DFT results

the reaction CH3C(C)CH* → CH3C(C)C* + H* on Ru(10-15)
functional: optB88-vdW//rev-vdW-DF2
remark: not checked against measurements
reaction energy relative to isolated adsorbed species, without coadsorbate interactions: 0.36 eV

the reaction H2O* → OH* + H* on Mo(110) precovered with 8.0 O per nm², 1.12 nm² cell
functional: RPBE//rev-vdW-DF2
remark: not checked against measurements
reaction energy relative to isolated adsorbed species, without coadsorbate interactions: -0.60 eV